* rhombohedral AuK3Se2 [R-3c]: r2SCAN+D3(BJ)-ATM mean electronic relative permittivity 3.548, long-wavelength refractive index (mean over directions) 1.884, birefringence (extraordinary less ordinary index) 0.378
* orthorhombic C4KN4Na3 [Fmm2]: GGA-PBEsol mean electronic relative permittivity 2.255, long-wavelength refractive index (mean over directions) 1.502
* monoclinic Ag2KSSbSe3 [Cm]: r²SCAN (remark: doubtful: it relaxed to a cell whose proportions differ from the given one's by over 8%) mean electronic relative permittivity 6.827, long-wavelength refractive index (mean over directions) 2.613
* Be4HgS5 [R3m]: GGA-PBEsol (remark: doubtful) mean electronic relative permittivity 6.276, long-wavelength refractive index (mean over directions) 2.505
* orthorhombic Al3AsBP3 [Pmm2], -0.75% (001) biaxial strain: GGA-PBEsol (remark: doubtful) mean electronic relative permittivity 9.817, long-wavelength refractive index (mean over directions) 3.133
* tetragonal O4SnTi [I41md]: r²SCAN mean electronic relative permittivity 5.366, long-wavelength refractive index (mean over directions) 2.316, birefringence (extraordinary less ordinary index) 0.152
* tetragonal Cd2Te5Zn3 [I-4m2]: GGA-PBEsol (remark: doubtful) mean electronic relative permittivity 9.114, long-wavelength refractive index (mean over directions) 3.019
* trigonal Mg3PbSeTe3 [P3m1]: AK13 mean electronic relative permittivity 4.974, long-wavelength refractive index (mean over directions) 2.230
* stannite CuInS4Zn2: r²SCAN (remark: doubtful) mean electronic relative permittivity 6.574, long-wavelength refractive index (mean over directions) 2.564
* two-layer pseudowollastonite (CaSiO3) [C2/c], -1.2% uniaxial strain along [001]: r2SCAN+D3(BJ)-ATM mean electronic relative permittivity 2.717, long-wavelength refractive index (mean over directions) 1.648 [lab value: unstrained CaSiO3 (pseudowollastonite, C2/c): refractive index = 1.611 (at 589 nm)]
* orthorhombic Be2N3Sb [Cmc21], under 10 GPa: LDA mean electronic relative permittivity 6.196, long-wavelength refractive index (mean over directions) 2.489
* rhombohedral AlBiCdS [R3m]: AK13 (remark: doubtful) mean electronic relative permittivity 8.195, long-wavelength refractive index (mean over directions) 2.863
* rhombohedral BeCd2Te4Zn [R3m]: GGA-PBEsol (remark: doubtful) mean electronic relative permittivity 8.652, long-wavelength refractive index (mean over directions) 2.941
* monoclinic CaNb2O6 [C2/m]: r2SCAN+D3(BJ)-ATM mean electronic relative permittivity 3.962, long-wavelength refractive index (mean over directions) 1.990 [lab value: CaNb2O6 (fersmite, Pbcn): refractive index = 2.18 (single crystal, greatest principal value)]
* KHI2 [I4/mcm], +3% biaxial strain in the (001) plane, other dimensions held: r2SCAN+D3(BJ)-ATM mean electronic relative permittivity 3.184, long-wavelength refractive index (mean over directions) 1.784, birefringence (extraordinary less ordinary index) -0.247
* NaRhS2 [P-3m1]: GGA-PBEsol (remark: doubtful) mean electronic relative permittivity 11.50, mean lattice thermal conductivity at 300 K 13.00 W/(m K), lattice thermal conductivity across the c axis at 300 K 17.95 W/(m K), lattice thermal conductivity along the c axis at 300 K 3.110 W/(m K), mean lattice thermal conductivity at 300 K with a single isotope of each element 13.05 W/(m K), long-wavelength refractive index (mean over directions) 3.391
* Ca3Ta2O8 [R-3m]: GGA-PBEsol mean electronic relative permittivity 3.692, long-wavelength refractive index (mean over directions) 1.921, birefringence (extraordinary less ordinary index) 0.042
* orthorhombic CdMgTe5Zn3 [Imm2]: GGA-PBEsol (remark: doubtful) mean electronic relative permittivity 8.226, mean lattice thermal conductivity at 300 K 5.271 W/(m K), mean lattice thermal conductivity at 300 K with a single isotope of each element 5.396 W/(m K), long-wavelength refractive index (mean over directions) 2.868
* zinc-blende CdS, applied [001]–[110] shear of +6.75%: GGA-PBEsol (remark: doubtful) mean electronic relative permittivity 6.505, long-wavelength refractive index (mean over directions) 2.550 [lab value: unstrained CdS (hawleyite, F-43m): refractive index = 2.5 (at 589 nm); unstrained CdS (zincblende, F-43m): electronic permittivity = 5.27]
* MgHgO2 [P63/mmc]: GGA-PBEsol mean electronic relative permittivity 5.397, mean lattice thermal conductivity at 300 K 20.34 W/(m K), lattice thermal conductivity across the c axis at 300 K 17.71 W/(m K), lattice thermal conductivity along the c axis at 300 K 25.58 W/(m K), mean lattice thermal conductivity at 300 K with a single isotope of each element 20.83 W/(m K), long-wavelength refractive index (mean over directions) 2.323
* orthorhombic O3TiZn [Pnma], cell parameters taken from ZnZrO3: r²SCAN (remark: doubtful: a control may not isolate what it is meant to, or may not be quite as described) mean electronic relative permittivity 6.358
* orthorhombic Ba3Br5Cl [Amm2]: r²SCAN mean electronic relative permittivity 3.380, long-wavelength refractive index (mean over directions) 1.839
* monoclinic Na2RbSc3Te6 [Cm]: GGA-PBEsol (remark: doubtful) mean electronic relative permittivity 9.277, long-wavelength refractive index (mean over directions) 3.046
* spinel CdIn2O4, +1% (110) biaxial strain: GGA-PBEsol (remark: doubtful) mean electronic relative permittivity 5.120, long-wavelength refractive index (mean over directions) 2.263